Within DFT (r2SCAN), tantalum on the silicon sublattice at the Si-core 30° Shockley partial dislocation in silicon carbide (SiC) (F-43m) (Burgers vector 1/6⟨112⟩, line along ⟨110⟩, glide plane (111), core structure: glide set, with its core atoms paired along the line, one defect per 12.3 Å of line) (remark: this method missed its lab check in Si) is found to have a binding energy to the dislocation in charge state +1 (positive = attractive) of 0.71 eV.